With PET-OMat-S (machine-learned potential), we obtain for Au incorporated on the Pd sublattice (site 1 of 2) in TiAl3-type Pd3In (1 in 24) a substitutional energy of 0.08 eV.
With r²SCAN+rVV10, we obtain for a neutral vacant Co site (6-fold site) in HfCoAl (space group P31m, no. 157) (27-atom cell, from the pure elements) a ΔEf of 0.67 eV.
With HSE06, we obtain for Sc3SiC (space group Pm-3m, no. 221) a density of states within about 0.4 eV of the Fermi energy of 0.366 states/eV per atom, an isotropic shear modulus μ (Hill approximation) of 98.11 GPa, an E_Hill of 230.1 GPa, a C11 of 274.7 GPa, a C12 of 38.28 GPa and a C44 of 86.61 GPa.
Calculations on S incorporated on the O sublattice in Li8TaO6 (space group R-3, no. 148) (4.17% S) with HSE06 (remark: doubtful: the cell isn't fully relaxed) yield a density of states within about 0.4 eV of the Fermi energy of 0.077 states/eV per atom.